According to DFT-HSE06, HgZnS2 in R3m has a theoretical band gap of 1.42 eV.
According to DFT-HSE06, rhombohedral BiScTe$_{3}$ in R3m has a theoretical band gap of 1.51 eV.
According to DFT-PBEsol, rhombohedral Cr$_{7}$Ti$_{6}$ in R$\bar{3}$m has a theoretical band gap of 0.00 eV.
According to DFT-HSE06, orthorhombic AgGaMgTe$_{3}$ in C222$_{1}$ has a theoretical band gap of 1.77 eV.
According to DD-r2SCANH with spin-orbit coupling, ZnBe2Te3 in Cc has a theoretical band gap of 2.79 eV.
At the r2SCAN+rVV10 level, MgSbF5 in C2/c shows a theoretical band gap of 4.89 eV.
At the DFT-r2SCAN level, orthorhombic N$_{6}$Ta$_{3}$Zr in Pmc2$_{1}$ shows a theoretical band gap of 0.00 eV.
At the DFT-HSE06 level, rhombohedral La$_{3}$Mn$_{2}$O$_{14}$Sb$_{3}$ in R$\bar{3}$m shows a theoretical band gap of 2.57 eV.